Calculated properties

Calculations on In$_3$AlAs$_3$Bi (space group R3m) with DFT-LDA yield an E$_{form}$ of -0.14 eV atom⁻¹.

Calculations on LiZrPtGa (space group F-43m) with SCAN+rVV10 yield an E$_{form}$ of -1.08 eV atom⁻¹.

Calculations on PdRuLa$_2$ (space group P4/mmm) with DFT-LDA yield an E$_{form}$ of -0.41 eV atom⁻¹.

Calculations on cubic HfCaF$_6$ with PET-MAD-S 1.6 (machine-learned potential) yield an E$_{form}$ of -4.15 eV atom⁻¹.

With r2SCAN meta-GGA, we obtain for SrSnSe2 (space group Cm) an E$_{form}$ of -1.40 eV atom⁻¹.

Calculations on ordered Sn$_{0.75}$Ge$_{0.25}$S$_{0.5}$Se$_{1.5}$ (space group P3m1) with MACE-MPA-0+D3(BJ) (machine-learned potential) yield an E$_{form}$ of -0.38 eV atom⁻¹.

With DFT-LDA, we obtain for Zn$_2$HgBeMg$_2$Te$_6$ (space group C2) (remark: doubtful: it includes the strain energy of another functional's geometry) an E$_{form}$ of -0.46 eV atom⁻¹.

Calculations on YSc$_2$ (space group P6/mmm) with DFT (PBEsol) yield an E$_{form}$ of 0.07 eV atom⁻¹.

Calculations on ordered In$_{0.25}$Al$_{0.25}$Ga$_{0.5}$P$_{0.75}$As$_{0.25}$ (space group Pm) with r2SCAN meta-GGA yield an E$_{form}$ of -0.51 eV atom⁻¹.

Calculations on SnSSe (space group P21/m) with DFT-LDA (remark: doubtful: it includes the strain energy of another functional's geometry) yield an E$_{form}$ of -0.43 eV atom⁻¹.

Calculations on Zn$_2$NF (space group I4$_1$/amd) with MS0 yield an E$_{form}$ of -0.70 eV atom⁻¹.

With WC, we obtain for Rb$_2$SiF$_2$Cl$_4$ (space group C2/m) (remark: doubtful: it includes the strain energy of another functional's geometry) an E$_{form}$ of -2.11 eV atom⁻¹.

With rev-vdW-DF2, we obtain for Sn$_2$CsF$_5$ (space group I4/mmm) an E$_{form}$ of -2.54 eV atom⁻¹.

With r2SCAN meta-GGA, we obtain for Cu$_2$Sc (space group P6/mmm) an E$_{form}$ of -0.20 eV atom⁻¹.

Calculations on Ga$_4$MgO$_7$ (space group C2/c) with r2SCAN meta-GGA yield an E$_{form}$ of -2.22 eV atom⁻¹.

Calculations on MgCa$_3$O (space group Pm$\bar{3}$m) with WC (remark: doubtful: it includes the strain energy of another functional's geometry) yield an E$_{form}$ of -1.19 eV atom⁻¹.

With HSE06 hybrid DFT, we obtain for Ag$_2$BeGeS$_4$ (space group I$\bar{4}$2m) an E$_{form}$ of -0.49 eV atom⁻¹.

With MACE-MPA-0 (machine-learned potential), we obtain for CoSb$_2$ (space group I4/mcm) an E$_{form}$ of 0.07 eV atom⁻¹. As measured, CoSb2 (P21/c) has a formation enthalpy of -54 kJ/mol (298 K).

Calculations on KAlS2 (space group R-3m) with DFT (PBEsol) yield an E$_{form}$ of -1.22 eV atom⁻¹.

With PET-OMat-S (machine-learned potential), we obtain for Pb2SeS (space group C2/m) an E$_{form}$ of -0.55 eV atom⁻¹.

Calculations on CaPbSe2 (space group P4/mmm) with HSE06 hybrid DFT (remark: doubtful: it includes the strain energy of another functional's geometry) yield an E$_{form}$ of -1.40 eV atom⁻¹.

Calculations on GaLiTe$_2$ (space group P3m1) with PET-OMat-S (machine-learned potential) yield an E$_{form}$ of -0.43 eV atom⁻¹.

With r2SCAN meta-GGA, we obtain for AuKRbP (space group Ama2) an E$_{form}$ of -0.58 eV atom⁻¹.

Calculations on AlY$_2$Si$_2$ (space group Immm) with optB88-vdW yield an E$_{form}$ of -0.74 eV atom⁻¹.